First-principles data

We ran r²SCAN on K4H2ClBr (P2/m) and found that its lowest optical phonon at the zone centre (negative if imaginary) is 56.52 cm⁻¹, its mean electronic relative permittivity is 2.456 and its long-wavelength refractive index (mean over directions) is 1.567.